Calculated properties

At the DFT (r2SCAN) level, interstitial H in Hf4CN3 (Pm-3m) shows an interstitial hydrogen binding energy of -1.58 eV, a relaxation volume of one H interstitial of 3.2 Å3 and a change in total magnetic moment of the cell on adding one H atom of 0.00 μB. At the DFT (r2SCAN) level, H$_\text{i}$ in filled skutterudite Co$_4$SnSb$_{12}$ shows an interstitial hydrogen binding energy of -0.67 eV, a relaxation volume of one H interstitial of 4.2 Å3 and a change in total magnetic moment of the cell on adding one H atom of 0.00 μB. According to DFT (r2SCAN), H$_\text{i}$ in Ta$_7$MoN$_8$ (P-62m) has an interstitial hydrogen binding energy of -0.94 eV, a relaxation volume of one H interstitial of 1.8 Å3 and a change in total magnetic moment of the cell on adding one H atom of 0.00 μB. According to r²SCAN+rVV10, H$_\text{i}$ in Nd$_2$ThAs$_3$ (Immm) (remark: 4f moments left out) has an interstitial hydrogen binding energy of -0.32 eV, a relaxation volume of one H interstitial of 1.7 Å3 and a change in total magnetic moment of the cell on adding one H atom of 0.00 μB. At the DFT (r2SCAN) level, H$_\text{i}$ in BaPd (Cmcm) (remark: in a cell of 8 atoms) shows an interstitial hydrogen binding energy of 0.37 eV and a relaxation volume of one H interstitial of 8.6 Å3. According to DFT (r2SCAN), interstitial H in Na8Zr18N27 (P-3m1) has an interstitial hydrogen binding energy of 1.83 eV, a relaxation volume of one H interstitial of -0.8 Å3 and a change in total magnetic moment of the cell on adding one H atom of 0.00 μB. According to DFT-PBEsol, H$_\text{i}$ in NdB$_6$ (Pm-3m) (remark: 4f moments left out) has an interstitial hydrogen binding energy of -1.36 eV, a relaxation volume of one H interstitial of 3.0 Å3 and a change in total magnetic moment of the cell on adding one H atom of 0.00 μB. At the DFT (r2SCAN) level, interstitial H in VAlB4 (P6/mmm) (remark: in a cell of 24 atoms) shows an interstitial hydrogen binding energy of -1.78 eV and a relaxation volume of one H interstitial of 2.9 Å3.